[TASK] Pt4CoNi [P4/mmm, No. 123], 1 + 1 superlattice: density of electronic states g(E) within roughly 0.4 eV on either side of the Fermi level = 0.900 states/eV per atom, spin polarisation near the Fermi level = -60.63 %, largest atomic spin magnetic moment = 2.288 μB
[r²SCAN] NiHgGa [P42/mmc, No. 131]: ΔEf = -0.03 eV per atom